Computed values

homonuclear pair of neutral bismuth atoms in isolation, lowest electronic state found, unrestricted calculation by scalar-relativistic r2SCAN => ⟨S**2⟩ at r = 1.6 Å 0.00, ⟨S**2⟩ at r = 1.8 Å 0.00, ⟨S**2⟩ at r = 2 Å 0.00, ⟨S**2⟩ at r = 2.2 Å 0.00, ⟨S**2⟩ at r = 2.4 Å 0.00, ⟨S**2⟩ at r = 2.6 Å 0.24
single gas-phase pair of neutral Ti and Lu atoms, lowest electronic state found, unrestricted calculation by scalar-relativistic r2SCAN => ⟨S**2⟩ at r = 2.2 Å 8.82
single gas-phase pair of neutral Ba and Os atoms, lowest electronic state found, unrestricted calculation by scalar-relativistic r2SCAN => ⟨S**2⟩ at r = 0.4 Å 2.01, ⟨S**2⟩ at r = 0.45 Å 2.00, ⟨S**2⟩ at r = 0.5 Å 2.01, ⟨S**2⟩ at r = 0.6 Å 2.02, ⟨S**2⟩ at r = 0.7 Å 2.01, ⟨S**2⟩ at r = 0.8 Å 1.01
an isolated pair of neutral F and Re atoms, lowest electronic state found, spin-unrestricted by scalar-relativistic r2SCAN => ⟨S**2⟩ at r = 1.1 Å 0.00, ⟨S**2⟩ at r = 1.2 Å 0.00, ⟨S**2⟩ at r = 1.3 Å 0.00, ⟨S**2⟩ at r = 1.4 Å 2.01, ⟨S**2⟩ at r = 1.5 Å 6.03, ⟨S**2⟩ at r = 1.6 Å 6.03